Q: What does B2GP-PLYP-D3(BJ)//ωB97X-D3(BJ) give for gaseous MoCl4(NMe2) (name: tetrachloro(dimethylamido)molybdenum) (remark: not checked against measurements; spin-contaminated; the ion is at best metastable)?
A: The AIE is 7.77 eV.

Q: What does r²SCAN ΔSCF on r²SCAN+rVV10 geometries give for an N atom (in NH2; bonded to 2 H, and to 2 Ga of the surface) of the adsorbed product of the step NH3 → NH2* + H* (NH3 dissociates at a bond to H) on bare (010) β-Ga2O3 (θ = 0.73 nm⁻²) (remark: not checked against measurements; the surface is metastable, as it has a lower form; the product may have lower forms)?
A: The N 1s CLS relative to N coordinated to 3 H in an isolated NH3 molecule is -0.22 eV, the initial-state contribution to the N 1s core-level shift relative to N bonded to 3 H in gas-phase NH3 is 2.53 eV and the final-state component ΔE_final of the N 1s shift from N bonded to 3 H in NH3 gas is -2.75 eV.

Q: What does DFT (r2SCAN) give for an interstitial Ge atom close to the interface of HfO2/SiO2 with Si0.75Ge0.25(001) pseudomorphically strained to Si (0.9 Å into the Si0.75Ge0.25 from interface 4, the lower (001) face of Si0.75Ge0.25 against SiO2, bonded to 3 O at charge +2, bonded to 2 Si at charge -1) (remark: one site in one model; its depth differs with its charge; the same calculation in HSE06 missed its lab check)?
A: The effective correlation energy U_eff at charge state +1 is -0.39 eV.

Q: What does binary-encounter-Bethe (BEB) theory on G0W0 levels//ωB97X-D3(BJ) give for gaseous AlH2Me (name: dihydrido(methyl)aluminium) (remark: not checked against measurements)?
A: The ionization rate constant Kiz for Maxwellian electrons at Te = 2 eV is 1.8e-16 m³/s, the ionization rate constant Kiz for Maxwellian electrons at Te = 3 eV is 1.7e-15 m³/s, the ionization rate constant Kiz for Maxwellian electrons at Te = 5 eV is 1.1e-14 m³/s and the ionization rate constant Kiz for Maxwellian electrons at Te = 10 eV is 5.8e-14 m³/s.